Simulation summary

The reaction Ru(tmm)(CO)3 → Ru(tmm)(CO)2* + CO (Ru(tmm)(CO)3 = tricarbonyl(trimethylenemethane)ruthenium) at a full inhibitor layer of aniline (bound by aniline → C6H6N* + H*; 1.7 per nm²) on bare a-HfO2 (1.19 nm² slab cell, gas phase at 10 Pa) was studied in transition-state theory on rev-vdW-DF2//r2SCAN+rVV10 (remark: not checked against measurements; an unconfirmed saddle; one patch of a glass that a learned potential made; with estimated vibrations), where its log10 of net reaction events per site per second at 150 °C, disregarding competing reactions equals -17.7, its log10 of net reaction events per site per second at 250 °C, disregarding competing reactions equals -14.5 and its log10 of net reaction events per site per second at 350 °C, disregarding competing reactions equals -12.3.
Within transition-state theory on rev-vdW-DF2//r2SCAN+rVV10, the reaction [C8H17O3P]H* + MoO2Cl2 → [C8H17O3P]MoO2Cl* + HCl at a full inhibitor layer of octylphosphonic acid (bound by OctPO3H2 + NH2* → PC8H18O3* + NH3; 4.3 per nm²), less one molecule per cell, on a-Si3N4 surface bearing 4.3 NH2 groups and 4.3 NH groups per nm² (1.16 nm² slab cell, gas phase at 10 Pa) (remark: not checked against measurements; a chelated product may be lower; an unconfirmed saddle; its edge-sharing tetrahedra may be unusually reactive; one patch of a glass that a learned potential made; the reference layer relaxed to a lower form; the separated products may be too high; the slab has a lower form; with estimated vibrations) is found to have a log10 of net reaction events per site per second at 250 °C, disregarding competing reactions of -3.0, a log10 of net reaction events per site per second at 400 °C, disregarding competing reactions of -2.5 and a log10 of net reaction events per site per second at 550 °C, disregarding competing reactions of -2.2.
Within transition-state theory on ωB97M-V//r2SCAN+rVV10, the reaction O-[C3H9Si]* + HfCl4 → O-HfCl3* + [C3H9Si]Cl at a full inhibitor layer of (dimethylamino)trimethylsilane (bound by SiMe3(NMe2) + H* → SiC3H9* + C2H7N; 3.0 per nm²) on hydroxylated (-111) surface of monoclinic ZrO2, with 4.5 bridging OH groups per nm² (1.33 nm² slab cell, gas phase at 10 Pa) (remark: not checked against measurements; from a constrained structure, not a true saddle; the top may be a constrained point on the way into the layer; with estimated vibrations) is found to have a log10 of net reaction events per site per second at 150 °C, disregarding competing reactions of -7.2, a log10 of net reaction events per site per second at 250 °C, disregarding competing reactions of -6.2 and a log10 of net reaction events per site per second at 350 °C, disregarding competing reactions of -5.5.
Within transition-state theory on rev-vdW-DF2//r2SCAN+rVV10, the reaction [C6H6N]* + MoCl5 → Cl* + [C6H6N]MoCl4 at a full inhibitor layer of aniline (bound by aniline + OH* → C6H6N* + H2O; 3.3 per nm²) on hydroxylated h-La2O3(0001) with 10.0 OH nm⁻² (1.20 nm² slab cell, gas phase at 10 Pa) (remark: not checked against measurements; from a constrained structure, not a true saddle; other bonds change too; the adsorbed precursor is ionized, so this holds only at about one per cell; the constraint may raise the top; the slab has a lower form; the surface has many forms, and lower ones may exist; with estimated vibrations) is found to have a log10 of net reaction events per site per second at 250 °C, disregarding competing reactions of 2.0, a log10 of net reaction events per site per second at 400 °C, disregarding competing reactions of 1.2 and a log10 of net reaction events per site per second at 550 °C, disregarding competing reactions of 0.7.
The reaction MoOF3* + H2 → MoHOF2* + HF on model native oxide of Mo (amorphous MoO3, 4.1 OH per nm²) bearing O-MoOF3* from O-H* + MoOF4 → O-MoOF3* + HF (1.46 nm² slab cell, gas phase at 10 Pa) was studied in transition-state theory on optB88-vdW//r2SCAN+rVV10 (remark: not checked against measurements; from a constrained structure, not a true saddle; one patch of a glass that a learned potential made; the precursor's own reaction is doubtful; with estimated vibrations), where its log10 of net reaction events per site per second at 150 °C, disregarding competing reactions equals -12.9, its log10 of net reaction events per site per second at 250 °C, disregarding competing reactions equals -9.7, its log10 of net reaction events per site per second at 350 °C, disregarding competing reactions equals -7.5 and its log10 of net reaction events per site per second at 450 °C, disregarding competing reactions equals -5.9.
Within transition-state theory on HSE06-D3(BJ)//r2SCAN+rVV10, the reaction O-[C3H9Si]* + HfCl4 → O-HfCl3* + [C3H9Si]Cl at a full inhibitor layer of (dimethylamino)trimethylsilane (bound by SiMe3(NMe2) + H* → SiC3H9* + C2H7N; 2.8 per nm²) on hydroxylated w-ZnO(0001) with 5.6 bridging OH nm⁻² (1.44 nm² slab cell, gas phase at 10 Pa) (remark: not checked against measurements; from a constrained structure, not a true saddle; the polar slab has an unscreened field; the top may be a constrained point on the way into the layer; with estimated vibrations) is found to have a log10 of net reaction events per site per second at 150 °C, disregarding competing reactions of -2.4, a log10 of net reaction events per site per second at 250 °C, disregarding competing reactions of -2.0 and a log10 of net reaction events per site per second at 350 °C, disregarding competing reactions of -1.8.
The reaction O-H* + Mo(NtBu)2(NMe2)2 → O-Mo(NtBu)2(NMe2)* + HNMe2 (Mo(NtBu)2(NMe2)2 = bis(tert-butylimido)bis(dimethylamido)molybdenum) at a full inhibitor layer of ethanol (bound by EtOH + OH* → C2H5O* + H2O; 5.4 per nm²), less one molecule per cell, on amorphous Al2O3 surface bearing 7.2 OH groups per nm² (1.11 nm² slab cell, gas phase at 10 Pa) was studied in transition-state theory on r2SCAN+rVV10 (remark: not checked against measurements; crowded by its periodic images; from a constrained structure, not a true saddle; one patch of a glass that a learned potential made; the slab has a lower form; the top may be a constrained point on the way into the layer; with estimated vibrations), where its log10 of net reaction events per site per second at 150 °C, disregarding competing reactions equals -22.2, its log10 of net reaction events per site per second at 250 °C, disregarding competing reactions equals -19.1 and its log10 of net reaction events per site per second at 350 °C, disregarding competing reactions equals -16.9.
Within transition-state theory on r2SCAN+rVV10, the reaction Ru(C5H5)* + H2 → RuH(C5H5)* + H* (with that H on an atom that held the fragment) on a-TiO2, 4.1 OH·nm⁻², with O-Ru(C5H5)* from ruthenocene (O-H* + RuCp2 → O-Ru(C5H5)* + CpH) (1.46 nm² slab cell, gas phase at 10 Pa) (remark: not checked against measurements; a lower path may exist; includes a rearrangement of the surface; one patch of a glass that a learned potential made; the path runs on past a lower product; the product can fall back, so it assumes a further step that takes 1 s) is found to have a log10 of net reaction events per site per second at 150 °C, disregarding competing reactions of -14.9, a log10 of net reaction events per site per second at 250 °C, disregarding competing reactions of -14.1, a log10 of net reaction events per site per second at 350 °C, disregarding competing reactions of -13.6 and a log10 of net reaction events per site per second at 450 °C, disregarding competing reactions of -13.2.